Q: What does r²SCAN ΔSCF give for an In atom (with a share of the trapped electrons; neighbours O at 2.15, 2.17, 2.19 and 2.36 Å; nearest metal In at 3.11 Å; 3.06 Å from the defect) at interstitial H (charge -1; as a hydroxyl; nearest metals Zn at 2.4 Å, In at 2.6 Å, In at 2.7 Å, In at 2.7 Å and In at 2.8 Å) in amorphous phase of In-Ga-Zn-O with 5:1:3 cation stoichiometry (remark: not checked against measurements; a learned potential made the glass; it may ionize in a larger cell; metals trap two of the electrons, and in HSE06 such forms are almost never as stable as charge +1; without the cell's charged background, about 0.2 eV higher per unit of positive charge)?
A: The In 3d binding energy relative to the average for indium in the defect-free film is -0.62 eV.

Q: What does DFT-HSE06 give for Gd–Si co-doped polar o-phase HfO2 (Pca2_1) with Gd on 6.25% and Si on 3.12% of cation sites, compensated by vacancies on 1.56% of O sites (fully relaxed, single Hf29Gd2SiO63 SQS) (remark: not checked against measurements)?
A: The lattice constant a is 5.260 angstrom, the unit-cell dimension along the b axis is 5.060 angstrom and the unit-cell edge c is 5.089 angstrom.

Q: What does transition-state theory on ωB97M-V//r²SCAN+rVV10 give for the reaction N-H* + HfCp(NMe2)3 → N-Hf(C5H5)(NMe2)2* + HNMe2 (HfCp(NMe2)3 = (cyclopentadienyl)tris(dimethylamido)hafnium) at a full inhibitor layer of benzotriazole (bound by benzotriazole + NH2* → C6H4N3* + NH3; 3.4 per nm²), less one molecule per cell, on amorphous Si3N4 with 4.3 NH2 and 4.3 NH per nm² (1.16 nm² cell, gas at 10 Pa) (remark: not checked against measurements; its edge-sharing tetrahedra may be unusually reactive; one patch of a glass that a learned potential made; the slab has a lower form; with estimated vibrations)?
A: The log10(r_net / s⁻¹) per site at 150 °C, competing reactions neglected is -12.1, the log10(r_net / s⁻¹) per site at 250 °C, competing reactions neglected is -11.0 and the log10(r_net / s⁻¹) per site at 350 °C, competing reactions neglected is -10.2.

Task: estimate the transition-state theory on optB88-vdW//r²SCAN+rVV10 (no better than guessing on published processes) result for the initial uptake of MoO2Cl2 after the inhibitor ethanol (100 Pa; a layer with a one-molecule gap in each cell wherever it stays) on bare Mo(110) vs. AlN(0001) with θ(NH2) = 0.75 and θ(NH3) = 0.25 per top Al atom (10 Pa precursor partial pressure) (remark: r2SCAN+rVV10 missed its lab check on sticking probabilities; first steps on ideal surfaces, not a film's selectivity; the limits are for a further step that takes 1 s or no time; this approach missed its lab check on selectivity; uptake on AlN is rough; uptake on Mo(110) is rough).
Answer: lower estimate of log10 of the relative uptake rate, Mo(110) vs. AlN, at T = 250 °C 3.0, lower estimate of log10 of the relative uptake rate, Mo(110) vs. AlN, at T = 400 °C 3.7, lower estimate of log10 of the relative uptake rate, Mo(110) vs. AlN, at T = 550 °C 4.0, upper limit of log10 of the uptake rate on Mo(110) over that on AlN at 250 °C 6.0, upper limit of log10 of the uptake rate on Mo(110) over that on AlN at 400 °C 5.9 and upper limit of log10 of the uptake rate on Mo(110) over that on AlN at 550 °C 5.9

Q: What does HSE06 on r²SCAN geometries give for an O atom (bonded to 2 In and 1 Zn; 3.20 Å from the defect) at an O vacancy holding one H (charge -1; as H on metal; the missing O was bonded to 2 In and 1 Ga; nearest metals Ga at 1.9 Å, In at 2.0 Å, In at 3.1 Å, Zn at 3.1 Å and In at 3.8 Å) in a-InGaZnO4 at a low density of 4.75 g/cm³ (remark: such values missed their lab check; a learned potential made the glass; it may ionize in a larger cell; metals trap two of the electrons, and in HSE06 such forms are almost never as stable as charge +1; the sign means little, as η is near 1)?
A: The C_Q (e²qQ/h) of ¹⁷O is 3.81 MHz.

Q: What does HSE06 on r²SCAN geometries (VASP) give for interstitial H at the coherent twin boundary on (111) in GaAs (space group F-43m) (a rotation twin, charge +1, relative to its lowest site in the bulk on the polar fault's lower-energy side) (remark: not checked against measurements; uncertain by about 0.005 eV from the potential step across the fault)?
A: The E_site (0.1 Å from the fault midplane toward the cation face, neighbors: 1 As) is -0.052 eV.

Q: What does rev-vdW-DF2//PBE0-D3(BJ) give for the gas-phase reaction cyclo[CH(SiI3)CHCHCHCH] → cyclo[C(SiI2)CHCHCHCH] + HI (remark: the same calculation in ωB97M-V missed its lab check on main-group barriers; the saddle lies below the separated products)?
A: The activation enthalpy of an individual reaction step at 298 K is 225.7 kJ/mol.

Task: estimate the r²SCAN+rVV10//rev-vdW-DF2 result for the reaction Rh(C2H4)2Cp(g) + 15/2 HCHO(g) → Rh(s) + 2 C2H4(g) + 15/2 CO(g) + 5 CH4(g) (remark: this method missed its lab check, putting depositions too far uphill).
Answer: reaction energy (electronic) -2.83 eV, reaction free energy at 200 °C with each gas at 1 bar -7.15 eV, reaction free energy at 300 °C with each gas at 1 bar -8.01 eV and reaction free energy at 400 °C with each gas at 1 bar -8.84 eV

Task: estimate the scalar-relativistic CCSD(T) result for an isolated neutral He–F atom pair (lowest electronic state found, relative to the separated-atom limit) (remark: not checked against measurements).
Answer: E_int at R = 0.6 Å 24.99 eV, E_int at R = 0.7 Å 16.51 eV, E_int at R = 0.8 Å 11.79 eV, E_int at R = 0.9 Å 8.135 eV, E_int at R = 1 Å 5.453 eV and E_int at R = 1.1 Å 3.634 eV

Task: estimate the rev-vdW-DF2//r²SCAN+rVV10 result for initially clean monoclinic ZrO2(-111) with 10.5 HCl per nm² adsorbed (in-plane supercell area: 1.33 nm2) (remark: a rebuilt layer, which a real surface needn't reach).
Answer: change in vacuum level on surface modification, aligned to the potential in the slab interior 0.50 eV

Q: What does LAK on r²SCAN geometries give for a Ga atom (bonded to 4 O; 3.62 Å from the defect) at an O vacancy holding one H (charge -1; as H on metal; the missing O was bonded to 2 Ga and 1 Zn; nearest metals Ga at 1.4 Å, Zn at 1.5 Å, Ga at 2.1 Å, Zn at 3.1 Å and Ga at 3.3 Å) in amorphous ternary oxide containing gallium and zinc in a mole ratio of 2 to 1 (remark: such values missed their lab check; a learned potential made the glass; metals trap two of the electrons, and in HSE06 such forms are almost never as stable as charge +1)?
A: The ⁷¹Ga quadrupole coupling C_Q (eQV_zz/h) is -16.0 MHz.

Task: estimate the DFT-HSE06 result for a threefold-coordinated Si atom with one dangling bond and three Si neighbours, near the interface between HfO2 and Si(001) (0.6 Å into the Si from interface 1, the upper (001) face of Si against HfO2, total charge 0, reaction: among the atoms of Si• + HF, a step that breaks Si-Si, Hf-F and O-H and forms Si-F, Si-H and O-Hf) (remark: one path at one site in one model; an end point may not be fully relaxed; the path dips below its end; not checked against measurements).
Answer: reaction energy (negative = exothermic) -0.04 eV

Q: What does r²SCAN-D4//ωB97X-D3(BJ) give for the gas-phase reaction e + WOCl4 → WCl4 + O⁺ + 2e (remark: not checked against measurements)?
A: The thermodynamic threshold (T = 0 K) is 20.05 eV.

Q: What does DFT-r2SCAN give for an O atom (bonded to 3 In and 1 Zn; 2.56 Å from the defect) at interstitial H (charge -1; as a hydroxyl; nearest metals In at 2.5 Å, Zn at 2.7 Å, In at 2.7 Å, In at 2.8 Å and In at 3.1 Å) in amorphous phase of In-Ga-Zn-O with 3:1:1 cation stoichiometry (remark: not checked against measurements; a learned potential made the glass; it may ionize in a larger cell; metals trap two of the electrons, and in HSE06 such forms are almost never as stable as charge +1; includes a lasting rearrangement of the glass; without the cell's charged background, about 0.2 eV higher per unit of positive charge; with the core hole its sign may differ)?
A: The O 1s XPS binding energy shift (initial-state approximation) referenced to the mean of all O sites in the defect-free film is -0.77 eV and the O 1s binding energy shift without final-state effects, relative to the same atom in the absence of the defect is -0.03 eV.

Q: What does r²SCAN+rVV10 give for acetic acid adsorbed on α-cristobalite SiO2(101) with 2.4 OSiMe3 and 2.4 OH per nm² (adsorbed without dissociation, 0.61/nm²) (remark: not checked against measurements; distant slab atoms move, so it may depend on the cell's size; one of several forms of this termination; at best metastable, as a reacted form is lower in r2SCAN+rVV10)?
A: The E_slab+ads − E_slab − E_ads,free is -0.83 eV.

Task: estimate the DFT-HSE06 result for Cl on N's site in a stack of amorphous HfO2 between TiN(001) electrodes with 5.2 more O per nm² (electrode plane in contact with the oxide, interface 1, first shell of 1 Hf + 5 Ti, defect coverage 8.6×10¹³ cm⁻²) (remark: one site in one model; includes another atom's leaving its site; another form of the defect shifts it differently; only its sign was checked against measurements).
Answer: shift of the metal/oxide barrier for electrons (positive toward higher effective work function) -0.36 eV

Q: What does ωB97X-D3(BJ) give for gaseous NbHCpCl(CO)3?
A: The magnitude of the dipole moment is 5.11 D.

Q: What does ωB97M-V//ωB97X-D3(BJ) give for the initial complex formed between BCl3 and HN(CH3)2 in the gas phase before protolytic cleavage to BCl2N(CH3)2 and HCl (in the singlet electronic state) (remark: not checked against measurements)?
A: The H − H(separated reactants) at 298 K is -134.7 kJ/mol.

Q: What does DFT-r2SCAN give for an O atom (bonded to 1 In, 1 Ga and 1 Zn; 2.81 Å from the defect) at an O vacancy (charge +2; the missing O was bonded to 2 In, 1 Ga and 1 Zn; nearest metals Zn at 2.0 Å, Ga at 2.4 Å, In at 2.4 Å, In at 2.4 Å and Zn at 3.2 Å) in amorphous phase of In-Ga-Zn-O with 2:1:2 cation stoichiometry (remark: such values missed their lab check; a learned potential made the glass; includes a lasting rearrangement of the glass)?
A: The C_Q (e²qQ/h) of ¹⁷O is 3.63 MHz and the quadrupole asymmetry parameter η is 0.24.

Q: What does RPBE give for B at the Ru(0001)/TiN(111) coincidence interface with Ti-terminated TiN (1 solute per 1.01 nm², 16:13 surface unit cell match, twist angle 13.9°, TiN strain 0.3% and 0.3%) (remark: not checked against measurements; an idealized interface, with no sites tried inside the TiN)?
A: The minimum segregation energy over all sites, relative to an interstitial site in bulk Ru (negative if bound) is -1.01 eV.

Task: estimate the ωB97M-V//r²SCAN+rVV10 result for SiF4 on AlN(0001) with the top Al atoms 75% NH2- and 25% NH3-covered (adsorbed without dissociation, 1.00/nm²) (remark: not checked against measurements; the slab has an unscreened polarization field).
Answer: E_slab+ads − E_slab − E_ads,free -0.36 eV

Q: What does ωB97M-V/C-PCM//B3LYP-D4 with no outer waters and a literature proton hydration energy give for the loss of H⁺ from the monoanion C8H5O4⁻ to form the dianion C8H4O4²⁻ in water (ligand, in any protonation state: phthalate) (remark: the same calculation in ωB97M-V/SMD missed its lab check)?
A: The pKa (25 °C) is 8.7.

Q: What does B3LYP-D4/C-PCM give for the second transition state in the aqueous cleavage of the Hf-O bond of Hf(OH)3-OTi(OH)3 (a cluster model of doped or mixed HfO2) by HCl (3 further explicit waters, etchant at 1 mol/L, its parts already together, a path on which the metal first binds the new group; at this point: H transfer)?
A: The internuclear distance of the scissile Hf–O bond to the leaving group is 2.196 angstrom and the unsigned wavenumber of the imaginary mode is 647 cm-1.

Q: What does r²SCAN+rVV10 give for the reaction SiMe2(nBu)(NMe2) → C8H20NSi* + H* (by C-H scission; SiMe2(nBu)(NMe2) = butyl(dimethylamino)dimethylsilane) on bare Cu(111) (1.48 nm² cell)?
A: The Bader net atomic charge of the reacting Cu at the saddle point is 0.17 e, the Bader net atomic charge of the reacting C at the saddle point is -0.97 e and the Bader net atomic charge of the reacting H at the saddle point is -0.10 e.